Calculated properties

* monoclinic HfO2 in P21/c, Na on Hf's site, charge -2, spin 1/2, about C1 symmetry, nucleus: Hf with 7 O at 1.94 to 2.28 Å, 2.1 Å from the atom with the most spin: HSE (remark: this charge is never the stable one; the isotropic part lacks core polarization) A_iso(¹⁷⁷Hf) -20.9 MHz, ¹⁷⁷Hf anisotropic hyperfine parameter b (A∥ = a + 2b) 1.44 MHz